DFT results

Compound  Space group  Functional  Remark  Mixing energy relative to CsIrS2 and RbIrS2 in the R3m structure [meV atom⁻¹]
Ir3Rb2CsS6  No. 8  WC  doubtful: it includes the strain energy of another functional's geometry  3.392